With HSE06 ΔSCF on r2SCAN+rVV10 geometries, we obtain for an O atom (in CO2; bonded to C; accepting an H bond from O) of reacted CO2 (inserted into a surface Si-O bond) on dried amorphous SiO2, with strained, exposed Si and 1.4 free OH per nm² (coverage 0.69 per nm²) (remark: its lab check passed, but had no case like this; one small patch, and a learned potential made the glass; the surface is metastable, as it has a lower form; other products may be lower) an O 1s core-level binding energy (CLBE, from the surface's pre-adsorption vacuum level, aligned to one measured peak) of 538.03 eV and a XPS chemical shift of O 1s from the substrate component of -0.13 eV.